Simulation summary

K₂NaH₃Cl₆ (No. 12)
functional: DFT-HSE06
E_mix (ref. KHCl₂ and NaHCl₂, both R3̄m): 3.291 meV/atom